DFT results

Pd1 Ta3(100) surface (Cmmm), 10.3 Å thick layer
functional: r2SCAN meta-GGA
mean distance to the nearest neighbour: 2.706 Å
distance between the film's outermost nuclei: 8.761 Å
shortest distance between two atoms: 2.630 Å

Ag15 Au6 Ni1 Zn11 (Cm)
functional: vdW-DF2
density of states within about 0.4 eV of the Fermi level: 0.293 states/eV per atom